First-principles data

tetragonal Zr2Sn (#140) was studied in LDA, where its density of states N(E) averaged over approximately E_F ± 0.2 eV equals 0.531 states/eV per atom. cubic CaYCuAl (#216) was studied in r²SCAN, where its density of states N(E) averaged over approximately E_F ± 0.2 eV equals 0.544 states/eV per atom, its average band velocity magnitude at E_F equals 5.245 10⁵ m/s, its direction-averaged ω_p equals 4.669 eV and its directionally averaged resistivity–mean free path product equals 13.16 10⁻¹⁶ Ω m².